Calculated properties

Compound & Space group & Theory & Remark & Formation energy referenced to the Cmc21 phases of GaAlS3 and GaAlTe3 [meV per atom] \\
\hline
GaAlTeS2 & Cmc21 & HSE06+D3(BJ) & doubtful: the cell and its end members may not have kept one structure & 66.43 \\